formula & space group & theory & remark & result \\
\hline
Sc3PbS (scandium lead sulfide) & Pnma, #62 & phonons alone in PBEsol, at 300 K & - & electron mean free path at 300 K 1.6 nm \\
Ti2PdC (titanium palladium carbide) & P63/mmc, #194 & phonons alone in r²SCAN, at 300 K & - & electron mean free path at 300 K 3.1 nm; resistivity due to electron-phonon scattering at 300 K 39.23 μΩ cm \\
Zr5N6 (zirconium nitride) & C2/m, #12 & phonons alone in PBEsol, at 300 K & - & electron mean free path at 300 K 4.8 nm \\
CaPt4Si2 (calcium platinum silicide) & P42/mnm, #136 & phonons alone in PBEsol, at 300 K & - & electron mean free path at 300 K 6.3 nm \\
TiNb2C3 (titanium niobium carbide) & P-3m1, #164 & phonons alone in PBEsol, at 300 K & - & electron mean free path at 300 K 5.3 nm \\
La3ZnN (lanthanum zinc nitride) & Pnma, #62 & phonons alone in r²SCAN, at 300 K & - & electron mean free path at 300 K 4.3 nm; resistivity due to electron-phonon scattering at 300 K 159.90 μΩ cm \\
ThNbSi3 (thorium niobium silicide) & P63/mmc, #194 & phonons alone in r²SCAN, at 300 K & - & electron mean free path at 300 K 9.9 nm \\
Ti2AlN & P63/mmc & phonons alone in r²SCAN, at 300 K & - & electron mean free path at 300 K 8.27 nm \\
Sn5SbTe4 & I4/mmm & phonons alone in PBEsol, at 300 K & - & electron mean free path at 300 K 7.1 nm \\
Hf5TaC6 (hafnium tantalum carbide) & C2/m, #12 & phonons alone in PBEsol, at 300 K & - & electron mean free path at 300 K 13.3 nm \\
C1 Ge1 Zr3 & Cmcm, #63 & phonons alone in r²SCAN, at 300 K & - & electron mean free path at 300 K 5.13 nm; phonon contribution to the electrical resistivity at 300 K at the r2SCAN level, with any spin-orbit coupling (SOC) correction included 31.07 μΩ cm \\
As1 S1 Y2 & R-3m, #166 & phonons alone in PBEsol, at 300 K & - & electron mean free path at 300 K 9.9 nm \\
Li2Cu3Si (lithium copper silicide) & R-3m, #166 & phonons alone in r²SCAN, at 300 K & - & electron mean free path at 300 K 8.6 nm; phonon contribution to the electrical resistivity at 300 K at the r2SCAN level, with any spin-orbit coupling (SOC) correction included 12.51 μΩ cm \\
NbRu6Al5 intermetallic & Immm, #71 & phonons alone in r²SCAN, at 300 K & - & electron mean free path at 300 K 7.4 nm; resistivity due to electron-phonon scattering at 300 K 19.12 μΩ cm \\
YPd2Ga intermetallic & Pnma, #62 & phonons alone in r²SCAN, at 300 K & - & electron mean free path at 300 K 3.95 nm; phonon contribution to the electrical resistivity at 300 K at the r2SCAN level, with any spin-orbit coupling (SOC) correction included 47.94 μΩ cm \\
Sr3Ni4As4 (strontium nickel arsenide) & C2/m, #12 & phonons alone in PBEsol, at 300 K & relaxed again into space group Immm & electron mean free path at 300 K 3.0 nm \\